[HSE06 on r2SCAN geometries] low-density a-InGaZnO4 (ρ = 5.24 g/cm³), Zn atom (neighbours O at 1.88 and 2.19 Å; H at 1.68 Å; nearest metal Ga at 2.54 Å; 1.68 Å from the defect) at an O vacancy holding one H (charge 0; as H on metal; the missing O was bonded to 1 In and 2 Zn; nearest metals Zn at 1.9 Å, In at 2.4 Å, Zn at 2.9 Å, Ga at 3.1 Å and Ga at 3.4 Å) (remark: not checked against measurements; a learned potential made the glass; the structure isn't a minimum in HSE06; the isotropic part lacks core polarization; this form is never the stable one in HSE06): ⁶⁷Zn isotropic hyperfine parameter A_iso = 342 MHz, smallest-magnitude ⁶⁷Zn A-tensor principal component = 326 MHz, intermediate-magnitude principal component of the zinc-67 hyperfine interaction = 329 MHz, ⁶⁷Zn hyperfine coupling A_zz (largest-magnitude principal value) = 370 MHz